Q: What does DFT (r2SCAN) give for orthorhombic CaPdGa2Si (Imm2, no. 44) (remark: doubtful: two programs disagree under PBEsol)?
A: The c is 10.66 Å.

Task: estimate the optB88-vdW+U result for SrCaMnSeO6 (I-4) (remark: not the ground state).
Answer: calculated E_gap 0.00 eV

Task: estimate the GFN1-xTB (tight binding) result for orthorhombic InGa3As4 (Pmm2, no. 25) (biaxially strained by +0.5% in the (010) plane).
Answer: lowest optical-branch frequency at the BZ center (negative for an imaginary mode) 38.45 cm⁻¹

Task: estimate the DFT-PBEsol result for tetragonal copper magnesium tin selenide (Cu2MgSnSe4) (I-42m, no. 121) (remark: without LO-TO splitting).
Answer: ω_max(Γ) 293 cm⁻¹

Task: estimate the PET-OMat-S (machine-learned potential) result for tetragonal ZrNiGe (P4/nmm, no. 129) (remark: without LO-TO splitting).
Answer: ω_max(Γ) 256 cm⁻¹

Task: estimate the DFT-PBEsol result for LiPdP (F-43m).
Answer: enthalpy of formation -0.53 eV atom⁻¹

Q: What does DFT (r2SCAN) give for Au3Co2NiO6 (C2/m) (remark: not the ground state; doubtful: the cell and its end members may not have kept one structure)?
A: The AuCoO2–AuNiO2 mixing energy (R-3m endmembers as reference) is -5.417 meV/atom.

Q: What does HSEsol give for tetragonal Rh5Cd (P4/mmm, no. 123) (+1.2% uniaxial deformation along [110])?
A: The calculated E_gap is 0.00 eV.

Task: estimate the DFT (r2SCAN) result for BeGeN2 (I-42d).
Answer: directionally averaged hole effective mass (harmonic mean) 0.525 m0

Q: What does vdW-DF-C09 give for NbIrTiAl (F-43m) (remark: not the ground state)?
A: The mean atomic volume is 15.5 Å³ per atom.

Q: What does DFT-PBEsol give for hexagonal Zr3IrAu2Zn3 (P-62m, no. 189)?
A: The lowest optical-branch frequency at the BZ center (negative for an imaginary mode) is 57.58 cm⁻¹, the basal-plane resistivity due to electron-phonon scattering at 300 K is 111.4 μΩ-cm, the e-ph resistivity at 300 K (I ∥ c) is 31.56 μΩ-cm, the electron-phonon coupling parameter is 0.606 and the mean free path l_e of conduction electrons at 300 K is 3.884 nm.

Q: What does PET-OMAD-S (machine-learned potential) give for CsH2I (Pmmn) (+2.4% biaxial strain in the (001) plane, other dimensions held)?
A: The strain-induced change in total energy is 2.131 meV/atom and the direction-averaged in-plane stress σ_ip (positive for tension) is 0.448 GPa.